[RPBE//r2SCAN+rVV10] β-Si3N4(0001) with NH2 at 6.0 × 10¹⁴ cm⁻² and NH at 6.0 × 10¹⁴ cm⁻², reaction N-SiH2(NMe2)* + NH3 → N-SiH2(NH2)* + HNMe2 (co-reactant's ligand exchange; following N-H* + SiH2(NMe2)2 → N-SiH2(NMe2)* + HNMe2; the grafted Si is bonded to one NH of the surface), calculated in a cell of 1.50 square nanometers (remark: not checked against measurements): reactant adsorption energy (negative if bound) = -0.07 eV, reaction energy after byproduct desorption, relative to the separated reactants = -0.18 eV, ΔE_rxn from separated reactants to products still adsorbed on the surface = 0.00 eV, energy cost of releasing the product molecule from the surface into the gas phase = -0.18 eV
[HISS] near-interface oxygen vacancy in a-HfO2/a-Al2O3, d = 5.5 Å from interface 1 into a-HfO2, local coordination 3 × Hf (remark: one site in one model; shallow levels aren't counted; a lower structure may be missing): stable charge state q at EF = EV (amorphous HfO2) = 2 e, defect charge state with the Fermi level at the conduction band edge of amorphous HfO2 = 0.00 e
[DFT-HSE06] Aurivillius-phase strontium bismuth tantalate (Cmc2_1), Al substituting for Sr (Al_Sr): dNN(Al–O) at q = +1 = 1.85 Å, Al dopant offset from the lattice site at q = +1 = 1.21 Å
[DFT-r2SCAN] amorphous mixed oxide of indium, gallium and zinc in the atomic proportions 3:1:1, In atom (bonded to 5 O; to 6 O without the defect; 2.33 Å from the defect) at an O vacancy holding one H (charge -1; as H on metal; the missing O was bonded to 3 In and 1 Ga; nearest metals Ga at 1.6 Å, In at 1.8 Å, In at 2.3 Å, In at 2.7 Å and In at 3.4 Å) (remark: not checked against measurements; a learned potential made the glass; metals trap two of the electrons, and in HSE06 such forms are almost never as stable as charge +1; without the cell's charged background, about 0.2 eV higher per unit of positive charge; with the core hole its sign may differ): In 1s binding energy shift without final-state effects, relative to the In average in the defect-free film = -0.01 eV, defect-induced initial-state shift in the In 1s binding energy of the same atom = 0.27 eV
[TASK] P on Si's site near the interface of HfO2/SiO2 on Si(001), depth 2.1 Å in the Si, upper (001) face against SiO2, interface 1 (remark: one site in one model; includes a wider rearrangement of the stack; the same calculation in HSE06 missed its lab check): ε(+1/0) − E_VBM, Si = 0.43 eV
[rev-vdW-DF2] substitutional H replacing one Si atom at a depth of 0.3 Å beneath the Si-terminated C49-TiSi2(021) surface, axes a < c < b, H sits at the side of the vacancy, whose formation is included (remark: this method missed its lab check on pure metals; the real surface would probably be partly covered by its own adatoms): substitution energy of H for Si, H from gaseous ½ H2, Si returned to solid Si = 0.46 eV, impurity segregation energy, E(this site) − E(same site type 5.1 Å deep) = -1.40 eV
[transition-state theory with Eckart tunneling on CCSD(T)//ωB97X-D3(BJ)] ligand redistribution SiF4(g) + SiH(CH3)3(g) → SiHF3(g) + SiF(CH3)3(g) (remark: not checked against measurements): log10 k at 100 °C (high-pressure limit, k in cm³ molecule⁻¹ s⁻¹) = -36.7, log10 k at 200 °C (high-pressure limit, k in cm³ molecule⁻¹ s⁻¹) = -31.9, log10 k at 300 °C (high-pressure limit, k in cm³ molecule⁻¹ s⁻¹) = -28.7, log10 k at 400 °C (high-pressure limit, k in cm³ molecule⁻¹ s⁻¹) = -26.5
[rev-vdW-DF2] AlH2Cl on the (101) face of Al/Cu-terminated θ-CuAl2 (remark: this method missed its lab check on binding energies): adsorption Gibbs free energy ΔG_ads(T, p) at T = 200 °C and p = 10 Pa, harmonic approximation = -0.24 eV, adsorption Gibbs free energy ΔG_ads(T, p) at T = 300 °C and p = 10 Pa, harmonic approximation = 0.01 eV, adsorption Gibbs free energy ΔG_ads(T, p) at T = 400 °C and p = 10 Pa, harmonic approximation = 0.26 eV
[DFT (LDA)] wurtzite ZnS with Ca on 41.7% of the cation sites, stress-free, one quasi-random Zn28Ca20S48 cell, single domain (remark: not checked against measurements; uncertain, as one strain is very soft): piezoelectric charge constant d33 = 57.7 pm/V, piezoelectric charge constant d31 = -25.9 pm/V, piezoelectric charge constant d15 = -6.3 pm/V
[HISS] periclase (magnesium oxide), Tc substituting for Mg (Tc_Mg), net magnetization 1 μB (q = 0), 0 μB (q = -1) (remark: such values missed their lab check): classical (Franck-Condon) emission energy for radiative electron capture at charge 0 = 0.57 eV, vertical photoionization energy for electron emission from charge state -1 = 3.07 eV, vertical emission energy for radiative hole capture at charge state -1 = 4.74 eV, vertical optical ionization energy, hole to the valence band, initial charge state 0 = 7.24 eV
[HSE06 on r2SCAN+rVV10 geometries] antipolar o-HfO2 (Pbca) with 6.25% In cation substitution compensated by 1.56% vacancies on the O sublattice, epitaxially strained to the (001) plane of the polar phase at -2% biaxial strain, in its own lowest-energy orientation, single Hf30In2O63 SQS (remark: not checked against measurements): relative energy (polar Pca2_1 film = 0) = -47.3 meV per formula unit
[RPBE ΔSCF on r2SCAN+rVV10 geometries] clean NiAl(110), Cl atom (bonded to Nb) of intact adsorbed NbCl5, coverage 1.08 × 10¹⁴ cm⁻² (remark: not checked against measurements; a charge-transfer final state, so the main line may lie higher): ΔEB(Cl 2p3/2) + Φ(adsorbate-free surface), relative to the average over 5 Cl bonded to Nb in gaseous NbCl5 = -3.56 eV
[r2SCAN+rVV10] free-standing ZrO2 slab (parent phase: antipolar orthorhombic Pbca, orientation: (210), cation layers: 8), indices for (a, b, c) = (10.1, 5.3, 5.1) Å, 6 H2O(ads) per 74 Å² on each side (remark: not checked against measurements): energy with respect to the bulk monoclinic (P21/c) phase and isolated H2O at 0 K = -61.7 meV per cation, energy of the parent bulk crystal relative to the bulk monoclinic (P21/c) phase = 21.0 meV per cation
[DD-PBE0 on HSE06 geometries] wurtzite AlN (P63mc), Ga on Al's site next to Li on Al's site, charge 0, spin 1, about Cs symmetry, nucleus: Al with 4 N at 1.87 to 1.91 Å, 4.62 Å from the atom with the most spin, mean of 2 alike (remark: the isotropic part lacks core polarization): a_iso(²⁷Al) = -13.2 MHz, ²⁷Al anisotropic hyperfine constant b (A∥ = a + 2b) = 0.56 MHz
[DFT-r2SCAN] ZrSi2 (Cmcm), C trapped at a vacancy of Zr, C next to 3 Si and 1 Zr (remark: not checked against measurements): ZPE-uncorrected E_bind(C_i–vacancy) with attraction taken as positive = 1.21 eV, ZPE-corrected binding energy of interstitial carbon to the vacancy (positive for attraction) = 1.22 eV
[DD-r2SCAN] C-type yttrium oxide, Bi substituting for Y (Bi_Y), Y site with 6 O ligands, mean bond length 2.28 Å, net spin moment 1 μB when the charge is -1 and 0 μB when it is -2, metastable geometry at charge -1 (remark: one charge is never the lowest (negative U); the host also self-traps holes; such values missed their lab check): vertical emission energy for radiative hole capture at charge state -2 = 4.01 eV, vertical optical ionization energy, hole to the valence band, initial charge state -1 = 6.39 eV
[TASK] O vacancy with added S near the amorphous SiO2/amorphous InGaZnO4 interface, 0.3 Å deep in a-SiO2, measured from interface 1 (remark: one site in one model; one charge is only metastable; includes a wider rearrangement of the stack; its depth differs with its charge; the same calculation in HSE06 missed its lab check): thermodynamic charge-state transition energy (+3/+2) measured from the valence band top of amorphous InGaZnO4 = -0.82 eV
[r2SCAN+rVV10] Mg-Ta co-doped Pbcn HfO2 (3.12 cat.% Mg, 6.25 cat.% Ta), zero stress, one Hf29Ta2MgO64 special quasirandom structure (SQS): effective coordination number of tantalum = 5.7, average length of bonds to Ta = 1.986 Å, effective coordination number of hafnium = 5.8, average length of bonds to Hf = 2.078 Å, effective coordination number of magnesium = 5.9, average length of bonds to Mg = 2.100 Å
[r2SCAN+rVV10 on rev-vdW-DF2 geometries] pristine (101) face of TiO2 in the anatase structure, ordered monolayer of the phosphonic acid C11H23O3P (R-PO(OH)2 → RPO3H* + H*, R = undec-10-enyl, H* on a surface anion), packing density 3.45 molecules/nm², 2 per supercell (remark: not checked against measurements): reaction energy per molecule relative to the uncoated surface and gas-phase molecules (negative = favorable) = -3.13 eV
[PBE0-D3(BJ)//ωB97X-D3(BJ)] gas-phase abstraction Ru(C2H5)Cp(CO)2 + F → Ru(CH3CH)Cp(CO)2 + HF (remark: the same calculation in ωB97M-V missed its lab check on transition metals' reaction enthalpies): ΔrH(298 K) = -160.6 kJ mol⁻¹
[DD-RSH-CAM] bixbyite Dy2O3, Pt replacing Dy, substitutional on Wyckoff letter d (multiplicity 24), surrounded by 6 oxygen atoms averaging 2.28 Å away (remark: the carriers may be the host's own; a charge may not be stable; a further charge may be stable): highest stable charge q = 3 e
[r2SCAN on HSE06 geometries] monoclinic hafnium oxide, La–W defect pair (La_Hf–W_Hf), spin-1 center in the -1 charge state, symmetry close to C1: total spin population on the Hf atoms = 0.09 electrons, total spin population on the La atoms = 0.00 electrons, total spin population on the O atoms = 0.47 electrons, total spin population on the W atoms = 1.44 electrons
[DD-RSH-CAM] rhombohedral bismuth selenide (R-3m), Pd substituting for Bi (Pd_Bi) (remark: this method missed its lab check): lowest stable net charge = -1 e
[r2SCAN on r2SCAN+rVV10 geometries] bare In0.5Ga0.5As(110), Si atom (in Cl3Si; bonded to 3 Cl, and to As of the surface) of reacted SiCl4 (split into Cl3Si (on As) and Cl (on Ga)), coverage 0.69 per nm² (remark: the alloy is an ordered stand-in; other products may be lower): ground-state QTAIM charge of Si = 2.37 e, Bader charge on Si in the core-hole state, including the charge of the hole = 1.55 e, Bader electrons gained by the adsorbate upon core-hole creation (overestimates the charge transfer) = 0.85